excess Mg atom in non-crystalline La2Si2O7, defect charge +2, EF at mid-gap, mean over cells (lowest-energy site in each) / r2SCAN+rVV10 on r2SCAN geometries (remark: not checked against measurements; a learned potential made the glass; the glass settled further in some cells) / dissolution energy relative to bulk Mg: -3.78 eV / E_sol vs. isolated Mg atom: -5.60 eV
zinc-blende InP (space group F-43m), interstitial Au, charge +1, no free-carrier scattering, 1e20 defects/cm³ / HSE06 (partly with r2SCAN force constants) + T-matrix and Boltzmann transport (remark: the same calculation in r2SCAN missed its lab check on dopants that give free carriers; the defect's scattering is probably a little low; rough, as an atom is too loosely held to be harmonic) / average inverse phonon lifetime due to defects at 0.5 THz: 0.30 ns⁻¹ / average inverse phonon lifetime due to defects at 1 THz: 57 ns⁻¹ / average inverse phonon lifetime due to defects at 1.5 THz: 86 ns⁻¹ / average inverse phonon lifetime due to defects at 2 THz: 77 ns⁻¹ / average inverse phonon lifetime due to defects at 3 THz: 89 ns⁻¹
non-crystalline Ga-Zn oxide of metal composition Ga:Zn = 1:1, Ga atom (bonded to 4 O; 3.20 Å from the defect) at interstitial H (charge +1; as a hydroxyl; nearest metals Ga at 2.4 Å, Zn at 2.6 Å, Ga at 3.2 Å, Zn at 3.4 Å and Zn at 3.6 Å) / r2SCAN meta-GGA (remark: not checked against measurements; a learned potential made the glass; includes a lasting rearrangement of the glass; without the cell's charged background, about 0.2 eV higher per unit of positive charge; with the core hole its sign may differ) / Ga 1s BE shift (initial state only) vs. mean Ga BE of the defect-free film: -0.25 eV / initial-state Ga 1s core-level shift (CLS) from the same atom's binding energy in the pristine structure: 0.01 eV
gaseous V(OH)3, name: trihydroxovanadium / binary-encounter-Bethe (BEB) theory on G0W0 levels//ωB97X-D3(BJ) (remark: not checked against measurements) / ionization rate constant Kiz for Maxwellian electrons at Te = 2 eV: 2.3e-16 m³/s / ionization rate constant Kiz for Maxwellian electrons at Te = 3 eV: 1.9e-15 m³/s / ionization rate constant Kiz for Maxwellian electrons at Te = 5 eV: 1.2e-14 m³/s / ionization rate constant Kiz for Maxwellian electrons at Te = 10 eV: 6.6e-14 m³/s
non-crystalline In-Zn oxide of metal composition In:Zn = 5:1, O atom (bonded to 4 In; 3.10 Å from the defect) at an O vacancy (charge 0; the missing O was bonded to 3 In; nearest metals In at 1.7 Å, In at 1.8 Å, In at 2.1 Å, In at 3.5 Å and In at 3.8 Å) / LAK on r2SCAN geometries (remark: such values missed their lab check; a learned potential made the glass; it may ionize in a larger cell) / ¹⁷O quadrupolar coupling constant C_Q: -2.28 MHz
Mg at the coincidence interface of Ru(0001) with bcc Ta(110), one solute atom per 0.76 nm², matched at 6:5 surface cells, rotated by 19.5°, Ta strained by 0.2% and -1.8% / r2SCAN meta-GGA (remark: not checked against measurements; an idealized interface, with no sites tried inside the Ta; the conductor would break within itself first) / free-surface segregation energy of a solute from a substitutional site in bulk Ru to the Ru fracture surface (negative if bound): -1.71 eV
monoclinic ZrO2 (space group P21/c), Al on Zr's site next to interstitial F, charge -1, spin 1/2, about C1 symmetry, nucleus: Al with 5 O at 1.83 to 2.14 Å, part of the defect, 3.62 Å from the atom with the most spin / r2SCAN on HSE06 geometries (remark: this charge is never the stable one) / e²qQ/h of ²⁷Al: 6.55 MHz / atomic spin population (Voronoi partitioning): 0.000 electrons
ferroelectric Pca2_1 ZrO2(001) film sandwiched between W(110) electrodes under short-circuit conditions, 8 cation planes thick, bcc W strained to fit the film, abrupt single-domain model, polarization counted from cubic fluorite, with 1/2 O removed and 1/2 N added for each outermost cation at its top interface, polarized away from the top interface / HSE06 band edges on the r2SCAN+rVV10 line-up (remark: this method missed its lab check) / electron Schottky barrier height with polarization pointing away from the interface: 1.87 eV / EC − EF at the interface that the polarisation points towards: 2.31 eV / hole barrier height for polarization directed away from the interface: 3.68 eV / hole SBH at the interface on the head side of the polarization vector: 3.23 eV
an S vacancy with added 2 F near the interface of amorphous Al2O3 on monolayer MoS2, 1.5 Å into the monolayer MoS2 from interface 1 / TASK (remark: one site in one model; one charge is only metastable; includes a wider rearrangement of the stack; an unsure charge correction; its depth differs with its charge; the same calculation in HSE06 missed its lab check) / thermodynamic charge transition level ε(-1/-2) relative to the valence band maximum of monolayer MoS2: 2.11 eV
bare Pt(111), surface Pt atom (bonded to 9 Pt, and to C of the adsorbate; 0.1 Å above the adsorbate-free surface's top heavy atom; one of 3 alike) beside the adsorbed product of the step Pt(MeCp)Me3 → C9H15Pt* + H* (Pt(MeCp)Me3 dissociates at a C-H bond of the ring's methyl), coverage 0.94 per nm² / RPBE ΔSCF on r2SCAN+rVV10 geometries (remark: its lab check passed, but had no case like this; the program warned about the relaxation's electronic state; the product may have lower forms) / Pt 4f7/2 binding energy (referenced to the Fermi level, calibrated to one measured line): 71.04 eV / binding energy offset of the platinum 4f7/2 photoemission peak from the substrate's own peak: -0.02 eV
amorphous InGaZnO_x (In/Ga/Zn molar ratio 3/1/1), O atom (bonded to 3 In and 1 Ga; 3.65 Å from the defect) at an O vacancy (charge 0; the missing O was bonded to 2 In and 2 Zn; nearest metals Zn at 1.5 Å, In at 1.9 Å, In at 2.3 Å, Zn at 2.3 Å and Zn at 3.5 Å) / LAK on r2SCAN geometries (remark: such values missed their lab check; a learned potential made the glass; it may ionize in a larger cell) / ¹⁷O quadrupolar coupling constant C_Q: -3.54 MHz
fluorinated rutile SnO2 (110) facet with 9.3 × 10¹⁴ F atoms/cm², reaction Sn* + F* + CF3COOH(g) → Sn(CF3COO)* + HF(g) at a top Sn atom (originally bonded to 5 O and 1 F), 1.29 nm^2 surface supercell / rev-vdW-DF2//r2SCAN+rVV10 (remark: not checked against measurements; sensitive to the slab's thickness) / reaction energy of the ligand's uptake: 0.11 eV